[r²SCAN+rVV10 on rev-vdW-DF2 geometries] pristine anatase TiO2(101), ordered monolayer of the carboxylic acid C13H23F3O2 (R-COOH → RCOO* + H*, R = 12,12,12-trifluorododecyl, H* on a surface anion) (remark: not checked against measurements; a small difference, which magnifies errors): differential reaction energy per molecule from 2.58 to 3.45 molecules/nm² (negative = favorable) = -2.3 eV
[rev-vdW-DF2] atomic O adsorbed on Ir(111) precovered with 1.9 (Cp) per nm², 1.61 nm² cell (remark: the layer has a lower arrangement that the search missed): net charge of the adsorbed species by Bader analysis = -0.82 e, change in surface work function after adsorption = 0.05 eV, highest unscaled harmonic adsorbate frequency ω_max = 483 cm⁻¹